coincidence interface of Si-terminated NiSi2(111) with Ta-terminated WC-type TaN(0001), 7:12 coincidence cell, rotation angle 10.9°, TaN strained by -1% and -1% by DFT (PBEsol) (remark: not checked against measurements; an idealized interface) -> work of separation for cohesive failure in the NiSi<sub>2</sub>, leaving its interfacial layer bonded to the other side 2.26 J m-2
the coincidence interface of Si-terminated NiSi2(111) with N-terminated TiN(111), matched at 7:12 surface cells, rotated by 10.9°, TiN strained by -2.8% and -2.8% by DFT (r2SCAN) (remark: not checked against measurements; an idealized interface; a lower structure may exist) -> work of separation for cohesive failure in the NiSi<sub>2</sub>, leaving its interfacial layer bonded to the other side 2.46 J m-2
coincidence interface of Si-terminated NiSi2(111) with O-terminated α-quartz SiO2(0001), 7:4 coincidence cell, rotation angle 19.1°, SiO<sub>2</sub> strained by 2.4% and 2.4% by DFT (r2SCAN) (remark: not checked against measurements; an idealized interface; a lower structure may exist; the partner has distorted; the bare oxygen-rich face may have a lower form) -> work of separation for cohesive failure in the NiSi<sub>2</sub>, leaving its interfacial layer bonded to the other side 2.64 J m-2